DFT results

| formula | symmetry | system | theory | remark | result | lab value |
|---|---|---|---|---|---|---|
| YHf2Zr | No. 25 | v_Hf^0 (next to 6 Hf, 2 Y and 4 Zr), cell size N_atoms = 32 | PBEsol | - | N(E) within ~0.4 eV of EF 1.101 states/eV per atom | - |
| Ag5CdSn2 | No. 25 | Zn_Cd, 1 out of 4 | r2SCAN+D3(BJ) | - | N(E) within ~0.4 eV of EF 0.254 states/eV per atom | - |
| InGa2AlP4(010) surface | No. 8 | 9.8 Å slab | HSE06@PBE | - | theoretical E_gap 2.29 eV | - |
| Ge2SiN4 | No. 122 | Li_i^0, supercell size: 28 atoms, reference: pure elements | LDA | doubtful: it includes the strain energy of another functional's geometry | E_form 2.54 eV | - |
| RbAuSe | No. 63 | v_Au^0, (001)-oriented, in-plane biaxial strain of +1.5%, supercell size 24 atoms | HSE06 | - | theoretical largest spacing between adjacent energy levels near the Fermi level 2.475 eV; theoretical energy gap between occupied and unoccupied states 0.000 eV; total spin moment ms of the cell 0.985 μB; largest local spin magnetic moment μ_spin 0.122 μB | - |
| SnO2(0001) surface | No. 154 | 8.5 Å slab | PBEsol | - | E_vac − E_CBM 5.80 eV | SnO2 (P42/mnm): electron affinity = 4.8 eV |
| CrFeNi4S8 | No. 216 | - | r2SCAN | doubtful: it includes the strain energy of another functional's geometry | ΔEf -0.42 eV atom⁻¹ | - |
| Ta4MoWC2N4 | No. 8 | - | LAK | - | N(E) within ~0.4 eV of EF 0.155 states/eV per atom | - |
| FeB-type TiSi | Pnma | neutral Ti interstitial, 32-atom cell | PBE | - | maximum displacement of a host atom from its unrelaxed position 2.234 Å | - |
| Ni2Si | No. 189 | - | AM05 | - | N(E) within ~0.4 eV of EF 0.472 states/eV per atom | - |
| YPt2Si2 | No. 129 | - | r2SCAN | doubtful: the average over energy may be far from the value at the Fermi level itself, and can even change the other way | N(E) within ~0.4 eV of EF 0.423 states/eV per atom | - |
| TiRu2Al(110) surface | No. 123 | 8.5 Å slab | PBEsol | - | theoretical E_gap 0.00 eV | - |
| Ta2Se5 | No. 55 | Ta_i^0, cell size N_atoms = 28 | PBEsol | - | theoretical energy gap between occupied and unoccupied states 0.000 eV | - |
| Mo2S3Se | No. 164 | v_Mo^0 (next to 3 S and 3 Se), cell size N_atoms = 36 | PBE+D3(BJ) | - | average outward relaxation of the first-neighbor shell around the defect -0.011 Å; maximum displacement of a host atom from its unrelaxed position 0.173 Å | - |
| GaAlN2(11-20) surface | No. 156 | 7.9 Å slab | HSE06@PBE | - | theoretical E_gap 3.42 eV | - |
| Ga2TeSe | No. 160 | two-dimensional structure, 1L | LDA | doubtful: it includes the strain energy of another functional's geometry | ΔEf -0.38 eV atom⁻¹ | - |